Crystal, Symmetry, System, Theory, Remark, Result
pinchite (Hg₅O₄Cl₂), -, "N on the O site (NO), 1-in-16 replacement", DFT-PBEsol, -, net μ_spin per cell 1 μB; maximum site-projected spin moment 0.571 μB
MgLi₂I₄, "Cmmm, no. 65", "neutral I vacancy (VI) (5-fold site), supercell size: 42 atoms, reference: pure elements", MS-B86bl, doubtful: it includes the strain energy of another functional's geometry, E_form 3.07 eV
FePt6, Immm, -, DFT-r2SCAN, -, mean density of states in a window of roughly ±0.4 eV centred on EF 1.036 states/eV per atom; spin polarisation near the Fermi level -7.75 %; maximum site-projected spin moment 3.354 μB
(010) CsCl₂ surface, "C2/m, no. 12", 9.4-Å-thick slab, PET-OMat-S (machine-learned potential), -, surface energy per unit area 0.18 J m-2